Compound  System  Theory  Remark  Result
initially bare β-Si3N4(10-10), after replacing 2.3 N per nm² by 3 F each  1.32 nm² cell  r2SCAN+rVV10  a rebuilt layer, which a real surface needn't reach  number of broken back bonds in the cell 3
non-crystalline In–Ga–Zn oxide with [In]:[Ga]:[Zn] = 10:1:1  O atom (neighbours In at 2.17 Å (which has 4 O), In at 2.18 Å (6 O), In at 2.21 Å (6 O), In at 2.39 Å (6 O); 3.0 Å from the defect) at an O vacancy (charge +1; the missing O was bonded to 3 In; nearest metals In at 2.0 Å, In at 2.2 Å, In at 2.3 Å, In at 3.1 Å and In at 3.6 Å)  DFT-r2SCAN  not checked against measurements; a learned potential made the glass; it may ionize in a larger cell; this form is never the stable one in HSE06  isotropic ¹⁷O hyperfine coupling -47.9 MHz; principal ¹⁷O hyperfine value (smallest in size) -40.5 MHz; principal ¹⁷O hyperfine value (middle in size) -40.7 MHz; principal ¹⁷O hyperfine value (largest in size) -62.4 MHz